First-principles data

crystal, space group, functional, B_0 [GPa]
Hf2ZrWN4 (hafnium zirconium tungsten nitride), P3m1, GGA-PBEsol, 290